Relaxed structures from a DFT study of TiBr4 adsorbed on Al-terminated γ-TiAl(110) precovered with 17.5 Al per nm²

They can include metastable forms and reference structures, such as a clean host or a free molecule. Learned potentials proposed many of the starting structures, and made any amorphous part.

A slab (Al72Br4Ti37, net moment 0.6 μB), relaxed in rev-vdW-DF2 with the first 48 atoms held:
113
Lattice="12.1905 0 0 -4.0635 11.2331 0 0 0 27.5" pbc="T T F"
Al 0 1.404 6
Al 4.064 1.404 6
Al 8.127 1.404 6
Al 0 4.212 6
Al 4.064 4.212 6
Al 8.127 4.212 6
Al 0 7.021 6
Al 4.064 7.021 6
Al 8.127 7.021 6
Al 0 9.829 6
Al 4.064 9.829 6
Al 8.127 9.829 6
Ti 2.032 0 7.404
Ti 6.095 0 7.404
Ti 10.159 0 7.404
Ti 2.032 2.808 7.404
Ti 6.095 2.808 7.404
Ti 10.159 2.808 7.404
Ti -2.032 5.617 7.404
Ti 2.032 5.617 7.404
Ti 6.095 5.617 7.404
Ti -2.032 8.425 7.404
Ti 2.032 8.425 7.404
Ti 6.095 8.425 7.404
Al 0 1.404 8.808
Al 4.064 1.404 8.808
Al 8.127 1.404 8.808
Al 0 4.212 8.808
Al 4.064 4.212 8.808
Al 8.127 4.212 8.808
Al 0 7.021 8.808
Al 4.064 7.021 8.808
Al 8.127 7.021 8.808
Al 0 9.829 8.808
Al 4.064 9.829 8.808
Al 8.127 9.829 8.808
Ti 2.032 0 10.212
Ti 6.095 0 10.212
Ti 10.159 0 10.212
Ti 2.032 2.808 10.212
Ti 6.095 2.808 10.212
Ti 10.159 2.808 10.212
Ti -2.032 5.617 10.212
Ti 2.032 5.617 10.212
Ti 6.095 5.617 10.212
Ti -2.032 8.425 10.212
Ti 2.032 8.425 10.212
Ti 6.095 8.425 10.212
Al 0 1.403 11.63
Al 4.067 1.415 11.637
Al 8.123 1.412 11.637
Al -0.001 4.213 11.631
Al 4.068 4.204 11.637
Al 8.123 4.201 11.637
Al -0.004 7.005 11.609
Al 4.064 7.007 11.609
Al 8.13 7.008 11.609
Al -0.003 9.841 11.609
Al 4.063 9.842 11.609
Al 8.131 9.844 11.609
Ti 2.016 8.415 12.939
Ti 6.111 8.432 12.939
Ti 2.039 0.008 13.041
Ti 10.156 0.003 13.044
Ti 2.012 2.809 13.041
Ti 10.176 2.806 13.04
Ti 2.034 5.612 13.045
Ti 6.102 5.618 13.041
Ti 10.15 5.608 13.04
Ti -2.031 8.425 12.952
Ti 2.027 11.231 13.041
Ti 6.097 2.808 13.102
Al 4.072 7.038 14.343
Al 4.056 9.809 14.343
Al 0.001 1.409 14.435
Al 4.049 1.401 14.379
Al 8.141 1.401 14.381
Al -0.003 4.207 14.435
Al 4.05 4.213 14.38
Al 8.143 4.214 14.381
Al -0.015 7.01 14.381
Al 8.136 7.048 14.357
Al -0.007 9.802 14.357
Al 8.141 9.839 14.381
Al 2.014 8.328 15.723
Al 6.113 8.519 15.723
Al -2.031 8.425 15.759
Al 10.172 0.033 15.889
Al 2.027 2.78 15.911
Al 6.096 2.807 15.943
Al 10.162 2.836 15.907
Al 2.016 5.582 15.89
Al -2.031 5.656 15.887
Al 6.104 5.737 15.866
Al 2.026 11.111 15.865
Al -2.035 11.193 15.888
Al 4.073 1.304 17.215
Al 8.124 1.345 17.217
Al 4.067 4.271 17.213
Al 8.119 4.309 17.22
Al 4.065 7.103 17.184
Al 8.123 7.175 17.201
Al 0.005 9.674 17.2
Al 4.062 9.744 17.185
Al 0 1.412 17.343
Al -0.006 4.204 17.343
Al -0.006 6.99 17.315
Al 8.13 9.859 17.315
Ti 6.093 2.807 18.742
Br 4.348 1.034 19.654
Br 7.889 1.087 19.662
Br 4.295 4.526 19.659
Br 7.836 4.579 19.658

A slab (Al72Br4Ti37, net moment 0.6 μB), relaxed in rev-vdW-DF2 with the first 48 atoms held:
113
Lattice="12.1905 0 0 -4.0635 11.2331 0 0 0 27.5" pbc="T T F"
Al 0 1.404 6
Al 4.064 1.404 6
Al 8.127 1.404 6
Al 0 4.212 6
Al 4.064 4.212 6
Al 8.127 4.212 6
Al 0 7.021 6
Al 4.064 7.021 6
Al 8.127 7.021 6
Al 0 9.829 6
Al 4.064 9.829 6
Al 8.127 9.829 6
Ti 2.032 0 7.404
Ti 6.095 0 7.404
Ti 10.159 0 7.404
Ti 2.032 2.808 7.404
Ti 6.095 2.808 7.404
Ti 10.159 2.808 7.404
Ti -2.032 5.617 7.404
Ti 2.032 5.617 7.404
Ti 6.095 5.617 7.404
Ti -2.032 8.425 7.404
Ti 2.032 8.425 7.404
Ti 6.095 8.425 7.404
Al 0 1.404 8.808
Al 4.064 1.404 8.808
Al 8.127 1.404 8.808
Al 0 4.212 8.808
Al 4.064 4.212 8.808
Al 8.127 4.212 8.808
Al 0 7.021 8.808
Al 4.064 7.021 8.808
Al 8.127 7.021 8.808
Al 0 9.829 8.808
Al 4.064 9.829 8.808
Al 8.127 9.829 8.808
Ti 2.032 0 10.212
Ti 6.095 0 10.212
Ti 10.159 0 10.212
Ti 2.032 2.808 10.212
Ti 6.095 2.808 10.212
Ti 10.159 2.808 10.212
Ti -2.032 5.617 10.212
Ti 2.032 5.617 10.212
Ti 6.095 5.617 10.212
Ti -2.032 8.425 10.212
Ti 2.032 8.425 10.212
Ti 6.095 8.425 10.212
Al 0.004 1.415 11.636
Al 4.06 1.412 11.637
Al 8.127 1.403 11.63
Al 0.004 4.204 11.637
Al 4.06 4.201 11.637
Al 8.127 4.213 11.63
Al 0.001 7.007 11.609
Al 4.067 7.008 11.609
Al 8.123 7.005 11.609
Al 0 9.842 11.609
Al 4.068 9.844 11.609
Al 8.124 9.841 11.609
Ti -2.047 8.416 12.938
Ti 2.048 8.433 12.938
Ti 6.093 0.003 13.044
Ti 10.167 0.008 13.04
Ti 6.113 2.806 13.041
Ti 10.141 2.809 13.041
Ti -2.029 5.613 13.044
Ti 2.038 5.618 13.04
Ti 6.087 5.608 13.04
Ti 6.096 8.425 12.951
Ti -2.037 11.231 13.04
Ti 2.032 2.808 13.101
Al 0.008 7.039 14.342
Al -0.008 9.81 14.342
Al -0.015 1.401 14.379
Al 4.077 1.402 14.381
Al 8.129 1.408 14.436
Al -0.013 4.214 14.38
Al 4.078 4.214 14.38
Al 8.125 4.207 14.435
Al 4.072 7.048 14.356
Al 8.112 7.01 14.381
Al 4.079 9.838 14.381
Al 8.119 9.802 14.356
Al -2.049 8.328 15.723
Al 2.049 8.521 15.722
Al 6.096 8.424 15.758
Al 6.109 0.034 15.89
Al 2.031 2.808 15.942
Al 6.098 2.836 15.91
Al 10.155 2.78 15.91
Al 10.144 5.582 15.889
Al 2.039 5.739 15.864
Al 6.097 5.656 15.887
Al -2.04 11.11 15.865
Al 6.093 11.193 15.887
Al 0.008 1.304 17.216
Al 4.058 1.345 17.216
Al 0.003 4.272 17.213
Al 4.052 4.31 17.218
Al 0.002 7.105 17.184
Al 4.059 7.175 17.199
Al -0.002 9.745 17.185
Al 8.132 9.673 17.2
Al 8.129 1.411 17.343
Al 8.123 4.205 17.343
Al 8.123 6.989 17.314
Al 4.067 9.858 17.315
Ti 2.026 2.806 18.742
Br 0.282 1.034 19.655
Br 3.822 1.088 19.662
Br 0.229 4.525 19.66
Br 3.769 4.58 19.656

A slab (Al72Br4Ti37, net moment 0.6 μB), relaxed in rev-vdW-DF2 with the first 48 atoms held:
113
Lattice="12.1905 0 0 -4.0635 11.2331 0 0 0 27.5" pbc="T T F"
Al 0 1.404 6
Al 4.064 1.404 6
Al 8.127 1.404 6
Al 0 4.212 6
Al 4.064 4.212 6
Al 8.127 4.212 6
Al 0 7.021 6
Al 4.064 7.021 6
Al 8.127 7.021 6
Al 0 9.829 6
Al 4.064 9.829 6
Al 8.127 9.829 6
Ti 2.032 0 7.404
Ti 6.095 0 7.404
Ti 10.159 0 7.404
Ti 2.032 2.808 7.404
Ti 6.095 2.808 7.404
Ti 10.159 2.808 7.404
Ti -2.032 5.617 7.404
Ti 2.032 5.617 7.404
Ti 6.095 5.617 7.404
Ti -2.032 8.425 7.404
Ti 2.032 8.425 7.404
Ti 6.095 8.425 7.404
Al 0 1.404 8.808
Al 4.064 1.404 8.808
Al 8.127 1.404 8.808
Al 0 4.212 8.808
Al 4.064 4.212 8.808
Al 8.127 4.212 8.808
Al 0 7.021 8.808
Al 4.064 7.021 8.808
Al 8.127 7.021 8.808
Al 0 9.829 8.808
Al 4.064 9.829 8.808
Al 8.127 9.829 8.808
Ti 2.032 0 10.212
Ti 6.095 0 10.212
Ti 10.159 0 10.212
Ti 2.032 2.808 10.212
Ti 6.095 2.808 10.212
Ti 10.159 2.808 10.212
Ti -2.032 5.617 10.212
Ti 2.032 5.617 10.212
Ti 6.095 5.617 10.212
Ti -2.032 8.425 10.212
Ti 2.032 8.425 10.212
Ti 6.095 8.425 10.212
Al 0.004 1.419 11.609
Al 4.061 1.417 11.609
Al 8.127 1.417 11.609
Al 0 4.212 11.63
Al 4.068 4.223 11.637
Al 8.123 4.221 11.638
Al 0 7.021 11.63
Al 4.068 7.013 11.637
Al 8.123 7.009 11.637
Al -0.004 9.814 11.608
Al 4.064 9.816 11.609
Al 8.13 9.817 11.608
Ti 10.175 0.008 12.939
Ti 2.015 11.225 12.938
Ti 2.032 0 12.952
Ti 2.04 2.817 13.04
Ti 6.09 2.807 13.042
Ti 10.156 2.811 13.044
Ti -2.013 5.615 13.041
Ti 2.013 5.618 13.04
Ti -2.041 8.416 13.038
Ti 2.035 8.422 13.045
Ti 6.101 8.426 13.041
Ti 6.094 5.616 13.103
Al 8.119 1.385 14.342
Al 4.072 9.848 14.342
Al 0.015 1.413 14.381
Al 4.056 1.377 14.357
Al 0.002 4.217 14.436
Al 4.048 4.21 14.38
Al 8.142 4.21 14.381
Al -0.002 7.016 14.435
Al 4.049 7.022 14.38
Al 8.143 7.022 14.38
Al -0.015 9.818 14.38
Al 8.135 9.855 14.357
Al 10.177 0.094 15.722
Al 2.014 11.134 15.721
Al -2.032 11.232 15.758
Al 6.089 2.684 15.866
Al 2.03 2.767 15.887
Al 10.173 2.841 15.89
Al -2.028 5.644 15.91
Al 2.028 5.587 15.908
Al 6.096 5.614 15.944
Al 2.019 8.388 15.891
Al -2.03 8.463 15.886
Al 6.103 8.545 15.865
Al 4.068 1.248 17.2
Al 8.125 1.318 17.183
Al 4.073 4.112 17.219
Al 8.123 4.152 17.216
Al 4.068 7.076 17.215
Al 8.118 7.118 17.219
Al 4.066 9.911 17.184
Al 8.124 9.981 17.201
Al 0.005 1.433 17.315
Al 0.003 4.219 17.343
Al -0.003 7.011 17.343
Al -0.005 9.797 17.314
Ti 6.095 5.614 18.744
Br 4.343 3.85 19.658
Br 7.884 3.887 19.661
Br 4.307 7.341 19.66
Br 7.846 7.379 19.658
